Computed values

Li$_{17}$Si$_{12}$ in I$\bar{4}$3m, #217; r2SCAN; formation energy: -0.23 eV per atom